ωB97M-V/SMD//B3LYP-D4 with no outer waters predicts that Bi(C3H4N2)(H2O)7³⁺ (aq) (dodecahedral, singlet, ligand bound by 1 ring N, protonated at ring N; ligand, in any protonation state: imidazole) has a Bi–N(ring) Wiberg bond index of 0.44, a smallest Wiberg bond order among the Bi–OH2 bonds of 0.15 and a largest Wiberg index between bismuth and any aqua ligand of 0.25.